compound, symmetry, system, method, remark, result
Pd2AuTe6, P-31m, P-31m order with 67% unlike pairs, HSE, -, DOS near EF (about ±0.4 eV) 0.430 states/eV per atom
rhombohedral Ag₃Sc₃Te₈V, "R3̄m, #166", -, DFT-LDA, -, DOS near EF (about ±0.4 eV) 0.415 states/eV per atom; spin polarization P close to the Fermi level 48.34 %; largest atomic spin magnetic moment 1.597 μ_B
Al3In4N4P3, Imm2, -, OFR2, -, DOS near EF (about ±0.4 eV) 0.066 states/eV per atom
C4N5S3, P-1, -, vdW-DF3-opt1, -, DOS near EF (about ±0.4 eV) 0.185 states/eV per atom
tetragonal Hg₃Pb₃S₂Te₄, "P4mm, #99", -, LDA (VWN), -, DOS near EF (about ±0.4 eV) 0.456 states/eV per atom
WSn2, Fddd, -, r²SCAN, "doubtful: the average over energy may be far from the value at the Fermi level itself, and can even change the other way", DOS near EF (about ±0.4 eV) 0.405 states/eV per atom
Ba3SrFe2Se9, P3m1, at 6 GPa, GGA-PBEsol, not the ground state, DOS near EF (about ±0.4 eV) 0.760 states/eV per atom; spin polarization P close to the Fermi level -11.41 %; largest atomic spin magnetic moment 1.945 μ_B
Ti6Cr5Al, Immm, -, GGA-PBEsol, -, DOS near EF (about ±0.4 eV) 1.382 states/eV per atom; spin polarization P close to the Fermi level -16.50 %; largest atomic spin magnetic moment 0.830 μ_B
Mo4MnGaSe8, F-43m, -, r²SCAN, -, DOS near EF (about ±0.4 eV) 0.480 states/eV per atom; spin polarization P close to the Fermi level -84.13 %; largest atomic spin magnetic moment 3.296 μ_B
AgSb2Br12, P-1, -, vdW-DF2, -, DOS near EF (about ±0.4 eV) 0.940 states/eV per atom
orthorhombic CoMnTi₆, "Cmmm, #65", -, GGA-PBEsol, -, DOS near EF (about ±0.4 eV) 1.235 states/eV per atom; total energy with respect to the I4/mmm-ordered phase -6.833 meV per atom
trigonal STe₃VW, "P3m1, #156", spins ferromagnetic, rev-vdW-DF2, -, DOS near EF (about ±0.4 eV) 0.445 states/eV per atom; spin polarization P close to the Fermi level -11.49 %; largest atomic spin magnetic moment 0.762 μ_B